Simulation summary

gaseous TiI4 (10 Pa in N₂ diluent (100 Pa)) was studied in unimolecular rate theory on r2SCAN-D4//PBE0-D3(BJ) (remark: the same calculation in ωB97M-V missed its lab check on main-group rates), where its log10 of the upper-bound overall first-order rate of one-step unimolecular decomposition in s⁻¹ at 100 °C equals -19.2, its log10 of the upper-bound overall first-order rate of one-step unimolecular decomposition in s⁻¹ at 200 °C equals -12.3, its log10 of the upper-bound overall first-order rate of one-step unimolecular decomposition in s⁻¹ at 300 °C equals -7.9, its log10 of the upper-bound overall first-order rate of one-step unimolecular decomposition in s⁻¹ at 400 °C equals -4.9 and its temperature giving an upper bound of 0.01 s⁻¹ on the total first-order rate constant for one-step unimolecular decomposition equals 540 °C.
gaseous Mo(CH2CHCHCH2)3 (10 Pa in N₂ diluent (100 Pa)) was studied in unimolecular rate theory on ωB97M(2)//PBE0-D3(BJ) (remark: the same calculation in ωB97M-V missed its lab check on main-group rates; the fastest channel needs a change of spin, so may be far slower; far from the other functionals; a ground state's spin is unsure), where its log10 of the upper-bound overall first-order rate of one-step unimolecular decomposition in s⁻¹ at 100 °C equals -7.0, its log10 of the upper-bound overall first-order rate of one-step unimolecular decomposition in s⁻¹ at 200 °C equals -1.0, its log10 of the upper-bound overall first-order rate of one-step unimolecular decomposition in s⁻¹ at 300 °C equals 2.9, its log10 of the upper-bound overall first-order rate of one-step unimolecular decomposition in s⁻¹ at 400 °C equals 5.4 and its temperature giving an upper bound of 0.01 s⁻¹ on the total first-order rate constant for one-step unimolecular decomposition equals 180 °C.